Simulation summary

[HSE06] orthorhombic Ni-Pd-Cu-In compound NiPdCu8In2 [Immm] (remark: doubtful: the cell and its end members may not have kept one structure): formation energy referenced to the P6/mmm phases of PdCu4In and NiCu4In = 1.165 meV/atom